{"compound": "BSF", "space_group": "No. 156", "method": "rev-vdW-DF2", "density [g/cm³]": 2.49, "energy above competing phases [meV/atom]": -14}
{"compound": "Th₃SbN₃F₃", "space_group": "No. 160", "method": "r2SCAN+rVV10", "density [g/cm³]": 8.64, "energy above competing phases [meV/atom]": 42, "cohesive energy [eV/atom]": 6.71}
{"compound": "BaAcPaTiO6", "space_group": "R3", "method": "DFT-r2SCAN", "density [g/cm³]": 8.09, "cohesive energy [eV/atom]": 6.80}
{"compound": "La5Sb3Br", "space_group": "P63/mcm", "method": "DFT-PBE", "density [g/cm³]": 6.87, "energy above competing phases [meV/atom]": -38, "cohesive energy [eV/atom]": 4.64, "states at Fermi level [per eV per atom]": 0.64}
{"compound": "KSrI₃", "space_group": "No. 63", "method": "r2SCAN+rVV10", "density [g/cm³]": 3.95, "energy above competing phases [meV/atom]": 4, "cohesive energy [eV/atom]": 3.30}
{"compound": "ThOs₂O₆", "space_group": "No. 11", "method": "DFT-r2SCAN", "density [g/cm³]": 10.63, "energy above competing phases [meV/atom]": 113, "cohesive energy [eV/atom]": 6.34}
{"compound": "GdNiC₂", "space_group": "No. 38", "method": "DFT-r2SCAN", "density [g/cm³]": 8.02, "energy above competing phases [meV/atom]": -79, "cohesive energy [eV/atom]": 6.36, "states at Fermi level [per eV per atom]": 0.30}
{"compound": "In₂HfSe₄", "space_group": "No. 156", "method": "DFT-r2SCAN", "density [g/cm³]": 5.89, "energy above competing phases [meV/atom]": 24, "cohesive energy [eV/atom]": 4.07}
{"compound": "Hg₄CdO₅", "space_group": "No. 5", "method": "r2SCAN+rVV10", "density [g/cm³]": 10.70, "energy above competing phases [meV/atom]": 10}
{"compound": "AsSeI", "space_group": "No. 12", "method": "DFT-r2SCAN", "density [g/cm³]": 5.01, "energy above competing phases [meV/atom]": 15, "cohesive energy [eV/atom]": 2.39}
{"compound": "Zr₅Sn₃O", "space_group": "No. 193", "method": "DFT-r2SCAN", "density [g/cm³]": 7.74, "energy above competing phases [meV/atom]": 13, "cohesive energy [eV/atom]": 5.71, "states at Fermi level [per eV per atom]": 0.56}
{"compound": "Sc₂BeSi₂", "space_group": "No. 127", "method": "DFT-r2SCAN", "density [g/cm³]": 3.17, "cohesive energy [eV/atom]": 4.84, "states at Fermi level [per eV per atom]": 0.24}
{"compound": "YFe₄Pd₂", "space_group": "No. 136", "method": "DFT-r2SCAN", "density [g/cm³]": 7.81, "energy above competing phases [meV/atom]": 225, "cohesive energy [eV/atom]": 4.59, "states at Fermi level [per eV per atom]": 0.42}
{"compound": "SrZr(BO₃)₂", "space_group": "No. 148", "method": "r2SCAN+rVV10", "density [g/cm³]": 4.06, "energy above competing phases [meV/atom]": 13, "cohesive energy [eV/atom]": 6.97}
{"compound": "HfPtSi", "space_group": "Pnma", "method": "DFT-r2SCAN", "density [g/cm³]": 13.89, "cohesive energy [eV/atom]": 6.73, "states at Fermi level [per eV per atom]": 0.068}
{"compound": "LiBe5H11", "space_group": "P21/c", "method": "DFT-r2SCAN", "density [g/cm³]": 0.77, "energy above competing phases [meV/atom]": 14}
{"compound": "Li₄MnO₃", "space_group": "No. 8", "method": "DFT-r2SCAN", "density [g/cm³]": 2.89, "energy above competing phases [meV/atom]": 49, "cohesive energy [eV/atom]": 4.18}
{"compound": "CoGeF8", "space_group": "P21/c", "method": "r2SCAN+U", "density [g/cm³]": 3.86, "energy above competing phases [meV/atom]": 1}
{"compound": "KNa₂AuO₂", "space_group": "No. 58", "method": "DFT-r2SCAN", "density [g/cm³]": 4.86, "energy above competing phases [meV/atom]": -22, "cohesive energy [eV/atom]": 3.23}
{"compound": "Na5V3O8", "space_group": "F222", "method": "DFT-r2SCAN", "density [g/cm³]": 3.89, "energy above competing phases [meV/atom]": 91, "cohesive energy [eV/atom]": 4.91}
{"compound": "K₃RuO₄", "space_group": "No. 2", "method": "DFT-r2SCAN", "density [g/cm³]": 3.43, "cohesive energy [eV/atom]": 3.98}
{"compound": "KSi₂N₃", "space_group": "No. 44", "method": "r2SCAN+rVV10", "density [g/cm³]": 3.42, "energy above competing phases [meV/atom]": 49, "cohesive energy [eV/atom]": 5.31}
{"compound": "AuTeBr", "space_group": "No. 14", "method": "r2SCAN+D4", "density [g/cm³]": 7.61, "energy above competing phases [meV/atom]": -20}
{"compound": "KYGeS₄", "space_group": "No. 4", "method": "r2SCAN+rVV10", "density [g/cm³]": 3.14, "energy above competing phases [meV/atom]": -22, "cohesive energy [eV/atom]": 4.56}